We ran r2SCAN on the (11-20) GdInO3 surface in P63cm, #185 (terminated by O over 2 O, 3 In, 2 O, O and Gd6O6) and found that its surface energy is 0.99 J/m².

When the (001) Tutton salt Rb2Mn(SO4)2·6H2O surface (terminated by H (out of OH2) over a half layer of H, OH (out of OH2) and 2 O, from the bulk band edges) is calculated with HSE06, the electron affinity is 0.92 eV.

When a native Cl interstitial (Cl_i) in La(CN2)Cl in P21/m, #11 is calculated with HSE06, the transition level above valence band (+1/-1) is 1.46 eV and the transition level below conduction band (+1/-1) is 3.20 eV.

When a native O interstitial (O_i) in α-HfW2O8 is calculated with HSE06, the transition level above valence band (+2/+1) is 1.80 eV, the transition level below conduction band (+2/+1) is 3.64 eV, the transition level above valence band (+1/0) is 2.11 eV, the transition level below conduction band (+1/0) is 3.32 eV, the transition level above valence band (0/-2) is 2.95 eV and the transition level below conduction band (0/-2) is 2.49 eV.

We ran r²SCAN+rVV10 with HSE06 band edges on F on Te's site in Cd4Te3Se in P-43m (in the growth that favours it most) and found that its formation energy with Fermi level at valence band top (charge +1) is 0.40 eV and its formation energy with Fermi level at valence band top (charge -1) is 2.78 eV.

We ran HSE06 on a defect pair of substitutional Sn on the Hf site and the Li interstitial (Sn_Hf–Li_i) in m-HfO2 and found that its metastable transition level above valence band (+1/0) is 4.54 eV, its metastable transition level below conduction band (+1/0) is 1.15 eV, its metastable transition level above valence band (0/-1) is 4.02 eV and its metastable transition level below conduction band (0/-1) is 1.67 eV.

When Li on Na's site in Na3As in P63/mmc (site 2b at 0 0 0.25, in the growth that favours it most) is calculated with r²SCAN with HSE06 band edges, the formation energy with Fermi level at valence band top (charge 0) is 0.13 eV.

When the (0001) surface of Pt3In2 in P63/mmc (ending in In over 3 Pt) is calculated with r2SCAN, the outer atoms move out from slab middle (In) is 0.09 Å.

We ran r2SCAN on a dilute W solute in Ni3PtSi4 in P21/m (remark: it replaces Pt) and found that its heat of solution at saturation is 1.13 eV and its change of volume is 0.5 Å³ per solute atom.

We ran HSE06 on IrBrF2 in C2/m and found that its computed layer band gap is 3.25 eV.

When substitutional N on the O site (N_O) in Sn(SeO3)2 in P21/c, #14 (site 4e, (x, y, z) = (0.35, 0.65, 0.58), μ limit with the lowest defect E_form) is calculated with r²SCAN with HSE06 band edges, the formation energy with Fermi level in mid gap is 3.98 eV.

When the (100) ordered CdTe0.2S0.8 surface in I-4m2, #119 (terminated by Cd5TeS4 over Cd5TeS4) is calculated with r²SCAN+rVV10, the outer atoms move out from slab middle (Te) is 0.51 Å.

We ran HSE06 on Mg on Hf's site next to Sc on Hf's site in HfZrO4 in Pc (an ordered alloy) (remark: the host may rearrange around Mg_Hf–Sc_Hf(0); the host may rearrange around Mg_Hf(+1); a lower state of Mg_Hf(+1) may be missing) and found that its binding energy (positive if they attract) (Mg_Hf(+1) + Sc_Hf(-1) → Mg_Hf–Sc_Hf(0)) is 1.10 eV.

When the (100) Y3Rh2Si3 surface in Cmcm, #63 (terminated by Y3Rh2Si3 over Y3Rh2Si3) is calculated with r2SCAN, the surface energy is 1.81 J/m².

We ran HSE06 on the (010) CaTa2O6 surface in C2/m, #12 (terminated by CaTa2O6 over CaTa2O6, from the bulk band edges) and found that its ionization potential is 7.84 eV.

When the (110) V3Fe surface in Pm-3n, #223 (terminated by a half layer of V over V and Fe) is calculated with r2SCAN, the work function is 3.64 eV.

When the (010) surface of MgZrZnGa in Pmmm (ending in MgGa over ZrZn and, on the other side, ending in ZrZn over MgGa) is calculated with r2SCAN, the mean surface energy is 1.58 J/m² and the mean tensile surface stress averaged over directions is 1.7 N/m.

When a K vacancy defect (Vac_K) in KCuS in Pnma, #62 is calculated with r²SCAN+rVV10 with HSE06 band edges (remark: further charges may be stable), the transition level above valence band (0/-1) is 0.97 eV and the transition level below conduction band (0/-1) is 1.97 eV.

When the (100) surface of Zr(SO4)2 in Pnma (ending in O (out of 3 O) over O, O, half a plane of S, 2 O (out of 3 O) and S, from the bulk band edges) is calculated with HSE06, the ionization potential is 10.78 eV.

When the (100) surface of tetragonal perovskite TiSnO3 in P4mm (ending in TiO2 over SnO, from the bulk band edges) is calculated with HSE06, the electron affinity is 2.32 eV.

We ran HSE06 on the (0001) surface of TlTmTe2 in R-3m (ending in half a plane of Tl over Te, from the bulk band edges) (remark: 4f levels left out) and found that its electron affinity is 2.26 eV.

When the (103) TlCu2S2 surface in I4/mmm, #139 (terminated by Cu over S) is calculated with r2SCAN, the outer atoms move out from slab middle (Cu) is -0.54 Å.

We ran r2SCAN on Sr2Pd3CuSn4 in P-4m2, #115 and found that its states at Fermi level with spin-orbit coupling is 0.44 per eV per atom.

We ran r2SCAN on the (110) surface of Cr3Ir in Pm-3n (ending in half a plane of Cr over Cr and Ir) and found that its surface energy is 2.44 J/m².